Calculated properties

We ran PBEsol on LiBSe2 (space group I-42d) and found that its c13 is 48.18 GPa, its c33 is 65.75 GPa, its c44 is 44.40 GPa, its polycrystalline Poisson's ratio ν (Hill average) is 0.291, its polycrystalline longitudinal sound velocity is 4.765 km/s and its polycrystalline transverse sound velocity is 2.588 km/s.
We ran PBEsol on ordered Cs0.5Rb1.5Se (space group P-4m2) and found that its c13 is 9.59 GPa, its c33 is 25.72 GPa, its c44 is 5.39 GPa, its polycrystalline Poisson's ratio ν (Hill average) is 0.313, its polycrystalline longitudinal sound velocity is 2.598 km/s and its polycrystalline transverse sound velocity is 1.355 km/s.
When La2Co2O3S2 (space group I4/mmm) is calculated with PBEsol (remark: not the ground state), the c13 is 49.59 GPa, the c33 is 96.56 GPa, the c44 is 26.69 GPa, the maximum local spin moment is 2.086 Bohr magnetons, the polycrystalline Poisson's ratio ν (Hill average) is 0.296 and the polycrystalline longitudinal sound velocity is 4.724 km/s.
We ran PBEsol on RbMgCsF4 (space group I4mm) and found that its c13 is 20.23 GPa, its c33 is 48.27 GPa, its c44 is 10.61 GPa, its polycrystalline Poisson's ratio ν (Hill average) is 0.289, its polycrystalline longitudinal sound velocity is 3.717 km/s and its polycrystalline transverse sound velocity is 2.024 km/s.
When BaLiCuSi (space group R3m) is calculated with PBEsol, the c13 is 22.15 GPa, the c33 is 68.64 GPa, the c44 is 10.53 GPa, the free-carrier plasma energy averaged over all directions is 3.456 eV, the intraband plasma energy for polarisation parallel to the basal plane is 3.901 eV and the c-axis Drude plasma frequency is 2.326 eV.
We ran optB88-vdW on BaSrBiI (space group R3m) and found that its c13 is 15.21 GPa, its c33 is 30.03 GPa, its c44 is 15.01 GPa, its polycrystalline Poisson's ratio ν (Hill average) is 0.256, its polycrystalline longitudinal sound velocity is 2.766 km/s and its polycrystalline transverse sound velocity is 1.585 km/s.
When Sc2Mn3Fe (space group R-3m) is calculated with PBEsol, the c13 is 119.3 GPa, the c33 is 266.1 GPa, the c44 is 52.44 GPa, the maximum local spin moment is 1.502 Bohr magnetons, the polycrystalline Poisson's ratio ν (Hill average) is 0.371 and the polycrystalline longitudinal sound velocity is 6.059 km/s.
When CsLiZrF6 (space group P312) is calculated with PBEsol, the c13 is 14.32 GPa, the c33 is 34.18 GPa, the c44 is 10.31 GPa, the polycrystalline Poisson's ratio ν (Hill average) is 0.312, the polycrystalline longitudinal sound velocity is 3.266 km/s and the polycrystalline transverse sound velocity is 1.707 km/s.
When CaLaPtCu (space group P3m1) is calculated with PBEsol, the c13 is 47.33 GPa, the c33 is 117.2 GPa, the c44 is 23.20 GPa, the free-carrier plasma energy averaged over all directions is 3.152 eV, the intraband plasma energy for polarisation parallel to the basal plane is 2.665 eV and the c-axis Drude plasma frequency is 3.949 eV.
We ran PBEsol on NiSnTe2 (space group R-3m) and found that its c13 is 61.79 GPa, its c33 is 91.67 GPa, its c44 is 44.67 GPa, its free-carrier plasma energy averaged over all directions is 6.962 eV, its intraband plasma energy for polarisation parallel to the basal plane is 6.701 eV and its c-axis Drude plasma frequency is 7.457 eV.
We ran PBEsol on Rb2AuBr (space group P4/mmm) and found that its c13 is 9.24 GPa, its c33 is 32.64 GPa, its c44 is 9.50 GPa, its polycrystalline Poisson's ratio ν (Hill average) is 0.248, its polycrystalline longitudinal sound velocity is 2.313 km/s and its polycrystalline transverse sound velocity is 1.339 km/s.
When CsKBrI (space group R3m) is calculated with PBEsol+D3, the c13 is 13.44 GPa, the c33 is 21.77 GPa, the c44 is 12.79 GPa, the polycrystalline Poisson's ratio ν (Hill average) is 0.298, the polycrystalline longitudinal sound velocity is 2.647 km/s and the polycrystalline transverse sound velocity is 1.420 km/s.
When Sr2CaSe3 (space group P-3m1) is calculated with PBEsol, the c13 is 32.08 GPa, the c33 is 78.39 GPa, the c44 is 38.88 GPa, the polycrystalline Poisson's ratio ν (Hill average) is 0.235, the polycrystalline longitudinal sound velocity is 4.466 km/s and the polycrystalline transverse sound velocity is 2.630 km/s.
We ran HSE06 on WMoGa (space group I4mm) and found that its c13 is 161.0 GPa, its c33 is 326.1 GPa, its c44 is 95.05 GPa, its polycrystalline Poisson's ratio ν (Hill average) is 0.303, its polycrystalline longitudinal sound velocity is 5.363 km/s and its polycrystalline transverse sound velocity is 2.849 km/s.
When Cu2AuIn (space group P4/mmm) is calculated with PBEsol, the c13 is 130.3 GPa, the c33 is 147.8 GPa, the c44 is 65.87 GPa, the free-carrier plasma energy averaged over all directions is 8.444 eV, the intraband plasma energy for polarisation parallel to the basal plane is 8.544 eV and the c-axis Drude plasma frequency is 8.242 eV.
When MgSc2Zr (space group P4/mmm) is calculated with PBEsol, the c13 is 46.76 GPa, the c33 is 77.67 GPa, the c44 is 52.39 GPa, the polycrystalline Poisson's ratio ν (Hill average) is 0.274, the polycrystalline longitudinal sound velocity is 5.198 km/s and the polycrystalline transverse sound velocity is 2.902 km/s.
We ran HSE06 on Y2Se3 (space group R-3c) and found that its c13 is 47.31 GPa, its c33 is 87.43 GPa, its c44 is 28.37 GPa, its polycrystalline Poisson's ratio ν (Hill average) is 0.336, its polycrystalline longitudinal sound velocity is 4.442 km/s and its polycrystalline transverse sound velocity is 2.210 km/s.
When BaB2SiO6 (space group R-3) is calculated with PBEsol, the c13 is 93.33 GPa, the c33 is 118.6 GPa, the c44 is 35.10 GPa, the polycrystalline Poisson's ratio ν (Hill average) is 0.306, the polycrystalline longitudinal sound velocity is 6.923 km/s and the polycrystalline transverse sound velocity is 3.658 km/s.
We ran PBEsol on TaIn3 (space group I4/mmm) and found that its c13 is 61.69 GPa, its c33 is 184.6 GPa, its c44 is 48.86 GPa, its polycrystalline Poisson's ratio ν (Hill average) is 0.289, its polycrystalline longitudinal sound velocity is 4.043 km/s and its polycrystalline transverse sound velocity is 2.204 km/s.
We ran PBEsol on Mg2HgZn3Se6 (space group P3m1) and found that its c13 is 36.89 GPa, its c33 is 96.20 GPa, its c44 is 16.09 GPa, its polycrystalline Poisson's ratio ν (Hill average) is 0.343, its polycrystalline longitudinal sound velocity is 3.962 km/s and its polycrystalline transverse sound velocity is 1.938 km/s.
We ran PBEsol on NaLiNb2S4 (space group P-3m1) and found that its c13 is 40.83 GPa, its c33 is 141.8 GPa, its c44 is 48.51 GPa, its polycrystalline Poisson's ratio ν (Hill average) is 0.228, its polycrystalline longitudinal sound velocity is 6.132 km/s and its polycrystalline transverse sound velocity is 3.641 km/s.
When Co3Ag2Ru3 (space group P3m1) is calculated with PBEsol (remark: not the ground state), the c13 is 114.2 GPa, the c33 is 352.3 GPa, the c44 is 56.38 GPa, the maximum local spin moment is 1.483 Bohr magnetons, the polycrystalline Poisson's ratio ν (Hill average) is 0.319 and the polycrystalline longitudinal sound velocity is 5.489 km/s.
We ran PBEsol on LiZn2GaSe4 (space group I-42m) and found that its c13 is 42.79 GPa, its c33 is 71.70 GPa, its c44 is 31.82 GPa, its polycrystalline Poisson's ratio ν (Hill average) is 0.306, its polycrystalline longitudinal sound velocity is 4.123 km/s and its polycrystalline transverse sound velocity is 2.179 km/s.
When Ba2PdGa (space group R3m) is calculated with PBEsol, the c13 is 6.87 GPa, the c33 is 16.28 GPa, the c44 is 3.53 GPa, the polycrystalline Poisson's ratio ν (Hill average) is 0.367, the polycrystalline longitudinal sound velocity is 2.158 km/s and the polycrystalline transverse sound velocity is 0.989 km/s.